According to r2SCAN, a neutral vacant tellurium site (site 4 of 6) in HgZn5Te6 (mercury zinc telluride) (P3m1, trigonal) (36-atom cell, from the pure elements) has a ΔEf of 1.5 eV.
According to MACE-MPA-0 (machine-learned potential), a neutral Ta vacancy in AlZrTaO6 (P42nm) (36-atom cell, from the pure elements) has a ΔEf of 16.6 eV.
At the HSE06 level, neutral germanium on the manganese site in orthorhombic NiMnGe (Pnma, orthorhombic) (24-atom cell, from the pure elements) (remark: doubtful: it includes the strain energy of another functional's geometry) shows a ΔEf of 2.0 eV.
According to HSE06, a neutral Sn vacancy (site 1 of 3) in SnGeTe2 (C2) (36-atom cell, from the pure elements) (remark: doubtful: it includes the strain energy of another functional's geometry) has a ΔEf of 1.0 eV.
At the r2SCAN level, neutral ytterbium on the bismuth site in Yb-Pd-Bi compound YbPdBi (F-43m, cubic) (24-atom cell, from the pure elements) (remark: doubtful) shows a ΔEf of 1.1 eV.
At the MS1 level, a neutral Si-on-Fe antisite in CaFe2SiP (I4mm) (25-atom cell, from the pure elements) (remark: doubtful: it includes the strain energy of another functional's geometry) shows a ΔEf of 1.4 eV.
At the PBEsol level, a neutral H interstitial in ZrRh8Sb2 (Immm) (33-atom cell, from the pure elements) shows a ΔEf of -0.7 eV.
At the r2SCAN+D3(BJ) level, neutral aluminum on the arsenic site (site 2 of 4) in Al3In4As4Sb3 (Cm, monoclinic) (42-atom cell, from the pure elements) shows a ΔEf of 2.4 eV.
According to HSE06, a neutral vacant gallium site in Zn-Ga-Al compound Zn2Ga2Al3 (P-1, triclinic) (28-atom cell, from the pure elements) (remark: doubtful: it includes the strain energy of another functional's geometry) has a ΔEf of 0.2 eV.
According to r2SCAN, neutral tantalum on the niobium site (site 2 of 7) in Ta-Nb compound TaNb15 (Cmmm, orthorhombic) (32-atom cell, Nb-rich) (remark: doubtful: the reference from which the result counts may be unsound) has a ΔEf of 0.1 eV.
At the r2SCAN level, a neutral Nb vacancy (next to 4 C and 2 N) in Ti3Nb2CN4 (I4mm) (50-atom cell, from the pure elements) shows a ΔEf of 2.9 eV.
According to LDA, neutral aluminum on the zinc site in AlGaZnSe3Te (P1, triclinic) (35-atom cell, from the pure elements) (remark: doubtful: it includes the strain energy of another functional's geometry) has a ΔEf of 0.8 eV.